Calculated properties

ZnHgSe$_{2}$ (space group P3m1, no. 156) (+2% strain along [0001], no Poisson relaxation) was studied in SevenNet-l3i5 (machine-learned potential) (remark: without LO-TO splitting), where its highest phonon wavenumber at q = 0 (without LO–TO splitting) equals 175 cm-1.

Sn3SiC4 (space group P-43m) was studied in SevenNet-l3i5 (machine-learned potential) (remark: without LO-TO splitting), where its highest phonon wavenumber at q = 0 (without LO–TO splitting) equals 660 cm-1.

Within PBEsol, alpha-titanium (space group P6$_{3}$/mmc, no. 194) (remark: without LO-TO splitting) is found to have a highest phonon wavenumber at q = 0 (without LO–TO splitting) of 196 cm-1.

Ta3Al3C5 (space group P63/mmc) was studied in SevenNet-0 (machine-learned potential) (remark: without LO-TO splitting), where its highest phonon wavenumber at q = 0 (without LO–TO splitting) equals 767 cm-1.

Within PBE, CaGeCS (space group Pmm2, no. 25) (remark: without LO-TO splitting) is found to have a highest phonon wavenumber at q = 0 (without LO–TO splitting) of 599 cm-1.

LiCaAlF6 (space group P-31c) was studied in PBE (remark: without LO-TO splitting), where its highest phonon wavenumber at q = 0 (without LO–TO splitting) equals 675 cm-1.

Within PBEsol, In2GaYN4 (space group Pm) (remark: without LO-TO splitting) is found to have a highest phonon wavenumber at q = 0 (without LO–TO splitting) of 630 cm-1.

Within PET-MAD-S 1.6 (machine-learned potential), Sn$_{2}$Si$_{3}$CGe$_{4}$ (space group R3m, no. 160) (remark: without LO-TO splitting) is found to have a highest phonon wavenumber at q = 0 (without LO–TO splitting) of 759 cm-1.